Simulation summary

HSE06+D3(BJ)//r2SCAN+rVV10 gives an isolated Pt adatom on clean β-Si3N4(0001) (unreacted with the surface) (remark: the same calculation in r2SCAN+rVV10 missed its lab check; the surface is metastable, as it has a lower form) an atomic binding energy to the surface, referenced to the atom in vacuum (positive if bound) of 5.28 eV.

DFT-PBEsol gives a single Mo adatom on Mo(110), with half a layer of O in threefold hollows (2×1) (adsorbate–surface reactions permitted) (remark: the same calculation in r2SCAN+rVV10 missed its lab check; it reacts with the surface, and a lower structure may well be missing) an atomic binding energy to the surface, referenced to the atom in vacuum (positive if bound) of 4.86 eV.

r2SCAN+rVV10 predicts that a single Fe atom adsorbed on the bare (-111) surface of monoclinic HfO2 (unreacted with the surface) (remark: this method missed its lab check; rests on an intact structure that is metastable against reacting with the surface) has an atomic binding energy to the surface, referenced to the atom in vacuum (positive if bound) of 2.05 eV.

DFT-PBEsol gives an isolated Cu adatom on the bare TiN(100) surface (unreacted with the surface) (remark: the same calculation in r2SCAN+rVV10 missed its lab check) an atomic binding energy to the surface, referenced to the atom in vacuum (positive if bound) of 1.92 eV.

r2SCAN+rVV10 predicts that a single adatom of Ru on a one-layer-thick WS2 sheet (unreacted with the surface) (remark: this method missed its lab check) has an atomic binding energy to the surface, referenced to the atom in vacuum (positive if bound) of 2.52 eV.

HSE06+D3(BJ)//r2SCAN+rVV10 gives a single ruthenium adatom supported on monolayer SnS2 in the 1T phase (unreacted with the surface) (remark: the same calculation in r2SCAN+rVV10 missed its lab check) an atomic binding energy to the surface, referenced to the atom in vacuum (positive if bound) of 4.42 eV.

r2SCAN+rVV10 gives an isolated Rh adatom on the bare NiAl(110) surface (unreacted with the surface) (remark: this method missed its lab check) an atomic binding energy to the surface, referenced to the atom in vacuum (positive if bound) of 4.60 eV.

rev-vdW-DF2 predicts that a single Pt adatom on monolayer 1T-HfS2 (including any reaction with the surface) (remark: the same calculation in r2SCAN+rVV10 missed its lab check; it reacts with the surface, and a lower structure may well be missing; the program warned about an electronic state) has an atomic binding energy to the surface, referenced to the atom in vacuum (positive if bound) of 4.61 eV.

r2SCAN+rVV10 predicts that one Co adatom on H/Si(100)-(2×1) with H–Si–Si–H dimers (adsorbate–surface reactions permitted) (remark: this method missed its lab check; it reacts with the surface, and a lower structure may well be missing) has an atomic binding energy to the surface, referenced to the atom in vacuum (positive if bound) of 3.49 eV.

DFT-PBEsol gives one adsorbed Ta atom on an Cu(111) substrate (unreacted with the surface) (remark: the same calculation in r2SCAN+rVV10 missed its lab check) an atomic binding energy to the surface, referenced to the atom in vacuum (positive if bound) of 4.58 eV.

rev-vdW-DF2 gives a single Sn adatom on α-cristobalite SiO2(101) with 4.9 single silanols per nm² (unreacted with the surface) (remark: the same calculation in r2SCAN+rVV10 missed its lab check; the program warned about an electronic state) an atomic binding energy to the surface, referenced to the atom in vacuum (positive if bound) of 0.70 eV.

r2SCAN+rVV10 predicts that one adsorbed Ag atom on an Pt(111) substrate (unreacted with the surface) (remark: this method missed its lab check; the program warned about an electronic state) has an atomic binding energy to the surface, referenced to the atom in vacuum (positive if bound) of 3.06 eV.

r2SCAN+rVV10 predicts that a single Rh adatom on clean Ge(100)-p(2×2) with buckled dimers (adsorbate–surface reactions permitted) (remark: this method missed its lab check; an atom lies within the surface; it reacts with the surface, and a lower structure may well be missing) has an atomic binding energy to the surface, referenced to the atom in vacuum (positive if bound) of 4.75 eV.

RPBE gives a single Rh adatom on bare C54-TiSi2(001) (adsorbate–surface reactions permitted) (remark: the same calculation in r2SCAN+rVV10 missed its lab check; may include a change of the surface itself; it reacts with the surface, and a lower structure may well be missing; the thin slab distorts; the surface is metastable, as it has a lower form) an atomic binding energy to the surface, referenced to the atom in vacuum (positive if bound) of 6.11 eV.

DFT-PBEsol gives a single Ti adatom on bare wurtzite ZnO(10-10) (including any reaction with the surface) (remark: the same calculation in r2SCAN+rVV10 missed its lab check; it reacts with the surface, and a lower structure may well be missing) an atomic binding energy to the surface, referenced to the atom in vacuum (positive if bound) of 7.59 eV.

r2SCAN+rVV10 gives a single Cu atom adsorbed on Ru(0001) with a monolayer of H in the fcc hollow sites (unreacted with the surface) (remark: this method missed its lab check) an atomic binding energy to the surface, referenced to the atom in vacuum (positive if bound) of 2.81 eV.